* VB₂ in contact with 3C-SiC(100): r2SCAN energy per unit interface area 2.39 J/m^2
* SrSi in contact with β-Ga₂O₃(001): r2SCAN energy per unit interface area -4.80 J/m^2